First-principles data

SCAN run on RuRhAl2 in Fm-3m finished: density of states within about 0.2 eV of the Fermi energy = 0.258 states/eV per atom, avg. Fermi velocity vF = 9.035 10⁵ m/s